Calculated properties

We ran DFT (PBEsol) on Li2CaSiO4 (space group I-42m) and found that its lattice constant a is 5.024 Å, its lattice constant c is 6.441 Å, its density is 2.983 g/cm³, its mean distance to the nearest neighbour is 1.814 Å and its shortest distance between two atoms is 1.648 Å. As measured, it has a = 5.047, c = 6.486 Å (tetragonal I-42m).

When the (101) surface of Gd2BiO2 (space group I4/mmm) (11.2 Å film) is calculated with DFT (PBEsol), the mean distance to the nearest neighbour is 2.414 Å, the distance between the film's outermost nuclei is 9.838 Å and the shortest distance between two atoms is 2.121 Å.